Simulation summary

DFT-LDA gives RbScO2(11-20) in R-3m, No. 166 (8.0 Å thick film) an average nearest-neighbor distance ⟨dNN⟩ of 2.205 angstrom, a film thickness (nucleus to nucleus) of 7.329 angstrom and a shortest nearest-neighbor distance of 1.962 angstrom.
r2SCAN meta-GGA gives Ni2Cu3(0 0 1) in C2/m, No. 12 (7.9 Å thick film) an average nearest-neighbor distance ⟨dNN⟩ of 2.415 angstrom, a film thickness (nucleus to nucleus) of 6.850 angstrom and a shortest nearest-neighbor distance of 2.375 angstrom.
DFT (PBEsol) gives δ-AuSn(10-10) (3.8 Å thick film) an average nearest-neighbor distance ⟨dNN⟩ of 2.744 angstrom, a film thickness (nucleus to nucleus) of 1.912 angstrom and a shortest nearest-neighbor distance of 2.744 angstrom.
DFT (PBEsol) predicts that the (001) surface of NbS2 in I41/amd (7.2 Å film) has an average nearest-neighbor distance ⟨dNN⟩ of 2.376 angstrom, a film thickness (nucleus to nucleus) of 5.075 angstrom and a shortest nearest-neighbor distance of 2.306 angstrom.